Computed values

1. AlLiO₆Si₂ in C2/c, Al-on-Si antisite defect (Al_Si), in the growth limit that most favours this defect: r2SCAN with HSE06 band edges formation energy with Fermi level at valence band top (charge +2) 2.70 eV, formation energy with Fermi level at valence band top (charge +1) 2.26 eV, formation energy with Fermi level at valence band top (charge 0) 2.31 eV, formation energy with Fermi level at valence band top (charge -1) 3.82 eV
2. WMo3Se2S6 in P-6m2, S vacancy, site 2g at 0 0 0.31, in the growth that favours it most: r2SCAN+rVV10 with HSE06 band edges formation energy with Fermi level at valence band top (charge 0) 1.80 eV, formation energy with Fermi level at valence band top (charge -1) 2.65 eV, formation energy with Fermi level at valence band top (charge -2) 3.65 eV
3. alpha-As₂BaZn₂ in Pnma, La-on-Ba substitution (La_Ba), in the growth limit that most favours this defect: r2SCAN with HSE06 band edges (remark: further charges may be stable) formation energy with Fermi level at valence band top (charge +1) -0.03 eV, formation energy with Fermi level at valence band top (charge 0) 0.74 eV
4. AgAlHg₂Te₄ in I4̄2m, La-on-Hg substitution (La_Hg), in the growth limit that most favours this defect: r2SCAN+rVV10 with HSE06 band edges formation energy with Fermi level at valence band top (charge +1) 0.85 eV, formation energy with Fermi level at valence band top (charge 0) 1.82 eV, formation energy with Fermi level at valence band top (charge -1) 2.87 eV